Calculated properties

amorphous SiO2 with 4.1 OH per nm², (3-aminopropyl)triethoxysilane adsorbed, 1.45 nm² cell by r2SCAN+rVV10 (remark: one patch of a glass that a learned potential made; the slab has a lower form) -> change in the cell's dipole moment on adsorption (positive if its positive end points outward) 0.39 e Å, adsorption-energy ZPE correction 0.11 eV, molar entropy of adsorption (harmonic) at 250 °C and 1 bar -261 J/(mol K)